* Ba$_{4}$CuN$_{3}$ (C2/m, no. 12): r²SCAN calculated least direct gap 0.61 eV
* Sr$_{3}$Co$_{2}$O$_{5}$Br$_{2}$ (Ccce, no. 68): the RPA on the spins' coupling (on r2SCAN+U's orbitals) lead of parallel spins by the RPA -226 meV per magnetic atom
* Sc$_{7}$Zr$_{2}$S$_{11}$ (C2/m, no. 12): r2SCAN+rVV10 density 3.73 g/cm³, energy above competing phases 17 meV/atom, cohesive energy 5.92 eV/atom, states at Fermi level 0.35 per eV per atom
* YAl(BO$_{3}$)$_{2}$ (R$\bar{3}$, no. 148): AFQMC on the volume (with the RPA's size correction) volume by AFQMC 9.75 Å³ per atom, correction by AFQMC to the volume 0.1 %, bulk modulus by AFQMC 176 GPa
* Mn$_{2}$P (Cmcm, no. 63): r²SCAN largest atomic moment 3.31 μB, magnetisation 0.00 T, size of the spin polarisation at Fermi level 0.00 %, lead of parallel spins over the best other order -179 meV per magnetic atom; vs observed: Mn2P (hexagonal, P-62m): ordered moment = 1.68 μB (for Mn, 4.2 K, Mn II site)
* W$_{2}$MoSi$_{3}$ (P4/nmm, no. 129): r²SCAN shear modulus 173.2 GPa, Young's modulus 422 GPa
* Ba2CuO2(BO3) (C2/m): r²SCAN calculated least direct gap 0.81 eV
* PdCrSe$_{3}$ (P3, no. 143): r2SCAN+rVV10 (remark: the magnetic order is undecided) magnetic moment 0.60 μB per atom
* Rb$_{2}$PdCr$_{2}$Se$_{4}$ (Fmmm, no. 69): r2SCAN+rVV10 formation energy -0.91 eV per atom
* Sr$_{5}$GeAs$_{2}$ (P$\bar{1}$, no. 2): HSE magnetic moment 0.00 μB per atom
* YScAl$_{2}$O$_{6}$ (C2/c, no. 15): r²SCAN density 4.03 g/cm³, energy above competing phases 25 meV/atom, cohesive energy 6.84 eV/atom
* NbV$_{2}$O$_{6}$ (P$\bar{1}$, no. 2): r2SCAN+U (remark: the magnetic order is undecided) magnetic moment 0.33 μB per atom
* SrFe$_{4}$O$_{7}$ (P6$_{3}$/m, no. 176): r2SCAN+U volume 12.9 Å³ per atom
* LaRuSiO5 (P-1): r²SCAN calculated band gap 0.49 eV
* MgCo$_{2}$Si$_{4}$O$_{10}$F$_{2}$ (C2/m, no. 12): r2SCAN+U+rVV10 formation energy -2.82 eV per atom
* perovskite GdTiO$_{3}$: r2SCAN+DMFT on the frontier bands at 600 K instantaneous local moment along one axis by DMFT on the frontier bands 1 μB